Crystal	Symmetry	System	lab value	Functional	Result
K3Nb3O6(BO3)2	P31m, #157	-	-	r2SCAN+rVV10	calculated band gap 2.85 eV
tin difluoride (SnF2)	Pna21, #33	-	-	DFT (r2SCAN)	calculated band gap 4.27 eV
CaAl	Pm-3m	-	-	DFT (r2SCAN)	density 2.18 g/cm³; energy above competing phases 85 meV/atom; cohesive energy 3.04 eV/atom; states at Fermi level 0.44 per eV per atom
CaPdCu2Zn2	Amm2, #38	-	-	phonons alone in r2SCAN, at 300 K	mean free path of electrons at 300 K in r2SCAN 11.6 nm
Li2PtH	R-3m, #166	-	-	DFT (r2SCAN)	net moment 0.00 μB per atom
cadmium hydroxide bromide (Cd(OH)Br)	P63mc, #186	-	-	r2SCAN+rVV10	energy of formation -1.16 eV per atom
CeCl2F6	P-1, #2	-	-	hybrid DFT (HSE06)	calculated band gap 2.32 eV
GaGeVO6	C2	-	-	DFT (r2SCAN)	electronic permittivity by r2SCAN 2.79
nickel monohydride (NiH)	R-3m, #166	element: H	-	PET-OMat, harmonic (on a structure that the potential relaxed and DFT didn't)	lowest optical phonon at Γ (negative if imaginary) by a learned potential 56 cm⁻¹; highest phonon at Γ without the LO shift by a learned potential 1648 cm⁻¹; lowest phonon among the waves that double the cell (negative if imaginary) by a learned potential 28 cm⁻¹; most imaginary phonon (negative, or 0 if there is none) by a learned potential 0 cm⁻¹; top of the phonon spectrum by a learned potential 1648 cm⁻¹; mean phonon frequency by a learned potential 664 cm⁻¹
SrZn2	P6/mmm, #191	wavelength: 633, thickness: 10	-	PBEsol, for the best-conducting or the mean polarisation	energy of the lowest plasmon for the best-conducting or the mean polarisation 10.23 eV
tricesium bismuthide (Cs3Bi)	Fm-3m, #225	-	density 4.92 g/cm³ (β)	DFT (r2SCAN)	density 4.87 g/cm³; energy above competing phases -93 meV/atom
cobalt thiophosphate (CoPS3)	C2/m, #12	-	-	time-dependent r2SCAN	main peak of electron energy loss by TDDFT 20.8 eV
ScInOCl2	Cmcm, #63	-	-	r2SCAN+rVV10 with independent particles and HSE06's gap, where absorption reaches 1 per μm	photon energy at which absorption reaches 1 per μm 3.30 eV
stannite-type copper manganese tin selenide	-	-	Cu2MnSnSe4 (kesterite, I-4): band gap 0.88 eV (direct)	hybrid DFT (HSE06)	calculated band gap 0.86 eV
AgCd2NbF6	P-31m, #162	-	-	vdW-DF3-opt2	density 5.67 g/cm³; energy above competing phases 63 meV/atom; states at Fermi level 0.09 per eV per atom
Nb3B3C	Cmcm	-	-	PBEsol, quasi-harmonic to first order	mean linear thermal expansion from 300 to 1000 K by PBEsol 6.5 10⁻⁶/K; mean linear thermal expansion at 300 K by PBEsol 5.1 10⁻⁶/K; mean Grüneisen parameter at 300 K by PBEsol 1.57; thermal pressure coefficient at 300 K by PBEsol 4.38 MPa/K